First-principles data

AlSiS₃ [No. 162] was studied in DFT (r2SCAN), where its bulk elastic modulus equals 75 GPa. Cu₂GaBSe₂S₂ [No. 40] was studied in PET-MAD-S 1.6 (machine-learned potential), where its bulk elastic modulus equals 79 GPa. Within DFT (PBEsol), SrNi4Ga2 [I4/mcm] is found to have a bulk elastic modulus of 121 GPa. Rh₃Sn [No. 69] was studied in PET-MAD-S 1.6 (machine-learned potential), where its bulk elastic modulus equals 206 GPa. Within DFT (PBEsol), BaSrUNiO₆ [No. 216] is found to have a bulk elastic modulus of 133 GPa. MgZnGeO₄ [No. 74] was studied in DFT (PBEsol), where its bulk elastic modulus equals 178 GPa. Within EAM (force field), Pt₂PdNi₃ [No. 156] is found to have a bulk elastic modulus of 179 GPa. Sn₆SiO₈ [No. 216] was studied in DFT (PBEsol), where its bulk elastic modulus equals 42 GPa. Within PET-OMat-S+D3(BJ) (machine-learned potential), AlIn₃Br₁₂ [No. 5] is found to have a bulk elastic modulus of 15 GPa. Ru₃Co₇Cu₄ [No. 156] was studied in PET-OMat-S (machine-learned potential), where its bulk elastic modulus equals 185 GPa. Nb₂Pt₂S₆TeSe [No. 8] was studied in rVV10, where its bulk elastic modulus equals 47 GPa. Within MACE-MPA-0 (machine-learned potential), Mg₆Ir₄ZnCdSi₄ [No. 8] is found to have a bulk elastic modulus of 125 GPa. Within DFT (PBEsol), Mn₂Co₃Al [No. 65] is found to have a bulk elastic modulus of 221 GPa. MnFeCo4Ni4 [Pmm2] was studied in DFT (PBEsol) (remark: doubtful), where its bulk elastic modulus equals 222 GPa. Within DFT (PBEsol), CuSbSe [No. 198] is found to have a bulk elastic modulus of 81 GPa. Within PET-OMAD-S (machine-learned potential), V₅Cu [No. 10] is found to have a bulk elastic modulus of 170 GPa. Sc₅IrNi₄ [No. 123] was studied in MACE-MPA-0 (machine-learned potential), where its bulk elastic modulus equals 118 GPa. Within DFT (r2SCAN), RuRhAl₂ [No. 123] is found to have a bulk elastic modulus of 218 GPa. Ti₄AlCN₂ [No. 194] was studied in PET-MAD-S 1.6 (machine-learned potential), where its bulk elastic modulus equals 182 GPa. Within DFT (PBEsol), In2GaP2Sb [I-4m2] is found to have a bulk elastic modulus of 60 GPa. HgAlGaTe2Se2 [P1] was studied in PET-OMAD-S (machine-learned potential), where its bulk elastic modulus equals 31 GPa. Zr₂SiGeO₈ [No. 119] was studied in hybrid DFT (HSE06), where its bulk elastic modulus equals 221 GPa. Within DFT (PBEsol), Na₃CrSiCO₇ [No. 11] is found to have a bulk elastic modulus of 78 GPa. Cs₂K₂CdP₂ [No. 166] was studied in DFT (PBEsol), where its bulk elastic modulus equals 16 GPa.